oxidative attack of Br2 on the In–Sb bond of the In(OH)2(H2O)–SbH2 cluster model of InSb in water, 3 further explicit waters, etchant at 1 mol/L, multistep oxidation; ωB97M-V/SMD//B3LYP-D4 (remark: this method missed its lab check; includes the metal's uptake of water; the metal may hold too few waters); electronic energy of the first intermediate relative to the separated reactants (with the bond whole and no new group other than water on the metal after the oxidant has split) -265.4 kJ/mol; electronic energy of the second intermediate relative to the separated reactants (with the bond whole and no new group other than water on the metal after the oxidant has split) -285.8 kJ/mol; electronic energy of the third transition state relative to the separated reactants (In-Sb breaks) -265.3 kJ/mol; electronic energy of the product complex relative to the separated reactants -374.6 kJ/mol
Si-N bond breaking by H2O (H2SO4-assisted, aqueous, Si3N4 cluster model SiF3-NHSiH3), 3 further explicit waters, etchant at 1 mol/L, its parts already together, associative path; ωB97M-V/SMD//B3LYP-D4 (remark: this method missed its lab check); electronic energy of the first intermediate relative to the separated reactants (adduct) -29.7 kJ/mol; electronic energy of the second transition state relative to the separated reactants (H transfer) -22.4 kJ/mol; electronic energy of the second intermediate relative to the separated reactants (adduct) -70.6 kJ/mol; electronic energy of the third transition state relative to the separated reactants (Si-O forms and H transfer) -49.2 kJ/mol; electronic energy of the third intermediate relative to the separated reactants (adduct) -101.2 kJ/mol